Calculated properties

Task: estimate the RPBE//rev-vdW-DF2 result for C2H5 adsorbed on Ru/Si-terminated CsCl-type RuSi(110) (remark: the same calculation in rev-vdW-DF2 missed its lab check).
Answer: formation energy referenced to gas-phase CH4 and H2 1.81 eV

Q: What does rev-vdW-DF2 give for the elementary step CH3CCHC(CH2)O* + O* → CH3CCHC(CH)O* + OH* on Mo(321) (remark: not checked against measurements)?
A: The energy of reaction with all species adsorbed separately is 0.37 eV.

Task: estimate the r²SCAN+rVV10//rev-vdW-DF2 result for the loss of one H atom from adsorbed CH2NH2 to the Co/Si-terminated CoSi(100) surface, leaving CHNH2* and H* (remark: not checked against measurements; the slab's lower magnetic state isn't used).
Answer: energy of reaction with all species adsorbed separately 0.24 eV

Task: estimate the harmonic transition-state theory on RPBE//rev-vdW-DF2 result for the surface reaction CCHCH2CCCH2CH2CHO_ads → CCHCH2CCCH2CH2CO_ads + H_ads on single-crystal Ru(0001).
Answer: 200 °C forward rate constant, log10(k/s⁻¹) 11.8, 300 °C forward rate constant, log10(k/s⁻¹) 12.2, 400 °C forward rate constant, log10(k/s⁻¹) 12.4 and log10 of the reverse reaction rate per site in s⁻¹ at unit coverages and 300 °C 5.8